Simulation summary

compound, symmetry, method, result
monoclinic CaBiO3, P2_1/c, DFT-r2SCAN, Bi–O nearest-neighbor distance 2.10 Å; Ca–O nearest-neighbor distance 2.33 Å
hexagonal BaZn(BO3)F, P-6, DFT-r2SCAN, C11 154 GPa; C12 76.6 GPa; C13 61.2 GPa; C33 129 GPa; C44 23.6 GPa
monoclinic CsMnCl4, C2/m, r²SCAN+U+rVV10, me*[010] 5.7 m₀; me* (18° from c*) 21 m₀
trigonal PtTeSe, P3m1, r²SCAN+rVV10, "K/G 1.67; longitudinal sound velocity vL 3.29 km/s; transverse acoustic velocity 1.90 km/s; average elastic wave velocity vm 2.11 km/s; Debye temperature θD 222 K; κL,min 0.49 W m-1 K-1"
Sc2Cu3Ga, R-3m, DFT-r2SCAN, electron occupation of the 4p subshell per gallium atom 3.0; normalized first moment of the occupied Ga 4p projected density of states about EF -3.16 eV
tetragonal Sc2ZrZn, P4mm, DFT-r2SCAN, formation energy from the elements -0.14 eV atom⁻¹
La3IrIn2, Cmmm, DFT-r2SCAN, DOS at the Fermi level (SOC included) 0.90 per eV per atom
tetragonal Rb3Mn2Cl7, I4/mmm, r²SCAN+U+rVV10, electron occupation of the 4p subshell per rubidium atom 6.0; band center ε_4p − E_VBM of occupied Rb states -9.12 eV; electron occupation of the 3d subshell per manganese atom 5.2; band center ε_3d − E_VBM of occupied Mn states -2.50 eV; electron occupation of the 3p subshell per chlorine atom 5.7; band center ε_3p − E_VBM of occupied Cl states -1.85 eV